First-principles data

Q: What does PBEsol give for MnO (manganese monoxide) (space group R$\bar{3}$m) (-0.5% biaxial strain parallel to (0001))?
A: The strain perpendicular to the (0001) plane is 0.590 %.

Q: What does LDA give for MnCo$_2$ (space group P$\bar{3}$m1) (uniaxial strain ε = -1% along [1$\bar{1}$00])?
A: The volume is 10 Å3/atom.

Task: estimate the PBEsol result for β-NbNO (+3% biaxial strain parallel to (001)) (remark: doubtful).
Answer: hole eff. mass (directional harmonic avg.) 1.142 m_e and ΔE vs. the undeformed cell 26.79 meV/atom

Q: What does PBE give for HfZrSnGeO8 (space group Pm) (-1.5% uniaxial strain along [001])?
A: The electron effective mass is 0.39 m_e.

Q: What does PET-OMat-S (machine-learned potential) give for SrTi$_2$Si$_2$ (space group P$\bar{3}$m1)?
A: The volume is 24 Å3/atom.

Q: What does LDA (VWN) give for Re$_3$C (space group Cmcm) (at the lattice parameters of Re$_3$B)?
A: The N(E) within ~0.2 eV of E$_F$ is 0.437 states/eV per atom.

Q: What does PBE give for Ti2CN (space group P4/mmm) (+1.6% uniaxial strain along [100], other dimensions held)?
A: The N(E) within ~0.2 eV of E$_F$ is 0.327 states/eV per atom, the avg. Fermi velocity v$_F$ is 5.845 10⁵ m/s, the ΔE vs. the undeformed cell is 4.062 meV/atom and the uniaxial tensile stress (negative in compression) is 8.046 GPa.

Q: What does PBEsol give for TiBiO$_3$ (space group Pm$\bar{3}$m)?
A: The ΔE$_f$ is -2.0 eV/atom.

Task: estimate the r2SCAN result for CsRbO (space group F$\bar{4}$3m).
Answer: volume 28 Å3/atom

Q: What does PBE give for Cu2CdSiO4 (space group P4mm) (remark: doubtful: it includes the strain energy of another functional's geometry)?
A: The ΔE$_f$ is -0.7 eV/atom.

Task: estimate the r2SCAN result for SrCaFeTaO6 (space group F-43m).
Answer: magnetic moment 0.5 μB per atom

Task: estimate the AM05 result for SnSi$_3$ (space group R3m) (uniaxial strain ε = +1.5% along [11$\bar{2}$0]) (remark: without LO-TO splitting).
Answer: ω$_{max}$(Γ) 468 cm⁻¹